DFT results

1. corundum (Al2O3), Ge_Al-Mg_Al, charge +1, spin 1/2, about C1 symmetry, nucleus: Al with 6 O at 1.79 to 2.22 Å, 2.22 Å from the atom with the most spin: HSE06 (remark: HSE06, which gave the structure, may spread the hole too far; the isotropic part lacks core polarization) smallest-magnitude principal value of the ²⁷Al hyperfine tensor -15.7 MHz, intermediate-magnitude principal component of A(²⁷Al) -19.1 MHz, principal ²⁷Al hyperfine coupling of largest magnitude -19.3 MHz
2. AlN, Ge_Al-Ti_Al, charge -1, spin 1/2, about Cs symmetry, nucleus: Al with 4 N at 1.86 to 1.90 Å, 3.32 Å from the atom with the most spin, mean of 2 alike: HSE06 (remark: the isotropic part lacks core polarization) smallest-magnitude principal value of the ²⁷Al hyperfine tensor 13.5 MHz, intermediate-magnitude principal component of A(²⁷Al) 14.0 MHz, principal ²⁷Al hyperfine coupling of largest magnitude 17.4 MHz